Calculated properties

At the HISS level, N on O's site in amorphous InGaZnO4 (cooled at 270 K/ps) (at an O site originally bonded to Ga at 1.90 Å, Zn at 1.98 Å, Zn at 2.05 Å, In at 2.19 Å) (remark: a learned potential made the glass; not checked against measurements, and a related check on crystals missed; a single hole may be bound too weakly; one site in one model) shows a (0/+1) charge transition level below the CBM of 1.22 eV, a (-1/0) charge transition level below the CBM of 1.15 eV, a (0/+1) charge transition level above the VBM of 2.34 eV and a (-1/0) charge transition level above the VBM of 2.42 eV.